transition-state theory on HSE06-D3(BJ)//r²SCAN+rVV10 predicts that the etch step F2(g) → F (on a further Si) + F (on its neighbour Si and the site's own Ge), with the surface's Si-Ge (the named bond) parted (the first reaction of F2 near the Ge-Si back bond of (*Si)2(*SiF)GeF; Ge in place of the reacting Si atom) on silicon (100)-(2×1) with a single fluorine on each dimer atom (in-plane supercell area: 1.18 nm2) (remark: r2SCAN+rVV10 missed its lab check on barriers; another bond may react more easily) has a log10 of the rate per vacant site in s⁻¹ for barrier crossing from the gas phase, 1 Torr and 25 °C of 0.3, a log10 of the rate per vacant site in s⁻¹ for barrier crossing from the gas phase, 1 Torr and 250 °C of 1.6 and a log10 of the rate per vacant site in s⁻¹ for barrier crossing from the gas phase, 1 Torr and 600 °C of 2.4.
transition-state theory on HSE06-D3(BJ)//r²SCAN+rVV10 gives the reaction O-Si(SiCl3)Cl2* + H2O → O-Si(SiCl3)Cl(OH)* + HCl (co-reactant's ligand exchange; following O-H* + Si2Cl6 → O-Si(SiCl3)Cl2* + HCl; the grafted Si is bonded to one O of the surface; SiCl3 = trichlorosilyl) on amorphous SiO₂ surface with an OH density of 4.1 nm⁻² (1.45 nm² simulation cell) (remark: r2SCAN+rVV10 missed its lab check on barriers; a higher saddle may lie on the way; one patch of a glass that a learned potential made) a log₁₀ of the rate of crossing the barrier from the gas, per free site, in s⁻¹, at p = 1 Torr and T = 100 °C of -1.2, a log₁₀ of the rate of crossing the barrier from the gas, per free site, in s⁻¹, at p = 1 Torr and T = 200 °C of -0.8, a log₁₀ of the rate of crossing the barrier from the gas, per free site, in s⁻¹, at p = 1 Torr and T = 300 °C of -0.5, a log₁₀ of the rate of crossing the barrier from the gas, per free site, in s⁻¹, at p = 1 Torr and T = 400 °C of -0.3, a log10(k/s⁻¹) from the adsorbed state at 100 °C of 3.7 and a log10(k/s⁻¹) from the adsorbed state at 200 °C of 5.2.